trigonal Cd₆S₅Se (space group P3̄m1) / MACE-MPA-0 (machine-learned potential) / ΔEf: -0.50 eV per atom
tetragonal MoTi₂ZrN₄ (space group P4/mmm) / DFT-PBE (remark: doubtful: it includes the strain energy of another functional's geometry) / ΔEf: -1.28 eV per atom